First-principles data

formula & space group & system & method & result \\
\hline
LiBiCl$_4$ & - & 2D slab, biaxial in-plane strain ε = +1.5% & GGA-PBE & strain energy 1.419 meV per atom; average in-plane stress (tensile positive) 0.320 N/m \\
PbGa$_2$O$_4$ & Cc & (001)-plane biaxial strain: +1.5%, cell clamped out of plane & GGA-PBE & strain energy 2.717 meV per atom; average in-plane stress (tensile positive) 2.009 GPa \\
PtNiCu3 & R3m & +2% biaxial strain in the (0001) plane & EAM (force field) & strain energy 7.038 meV per atom; average in-plane stress (tensile positive) 4.364 GPa \\
ZrTi$_2$NbSi$_8$ & Pm & +1% strain applied along the [100] axis & PET-OMAD-S (machine-learned potential) & strain energy 0.774 meV per atom; σ$_{uniaxial}$ (tensile > 0) 1.690 GPa \\